Computed values

Calculations on gaseous Bi(SH)3⁺ (doublet, cation of: tris(sulfanyl)bismuth) with ωB97X-D3(BJ) yield a shortest Bi-S distance (center to ligand) of 2.433 Å, a longest Bi-S distance (center to ligand) of 2.560 Å, a smallest S-Bi-S angle of 67 degrees and a largest S-Bi-S angle of 96 degrees.